DFT results

When RuBr⁻ → Br⁻ + Ru (gas phase) is calculated with ωB97M-V//ωB97X-D3(BJ) (remark: not checked against measurements; includes a large, rough spin-orbit shift; an atom's spin-orbit lowering may be too small), the fragmentation energy at 0 K is 1.43 eV.
When the gas-phase dissociation CBr3I⁺ (rearranged) → CBr2I⁺ + Br is calculated with ωB97M-V//ωB97X-D3(BJ) (remark: not checked against measurements; the ion is at best metastable), the fragmentation energy at 0 K is 0.38 eV.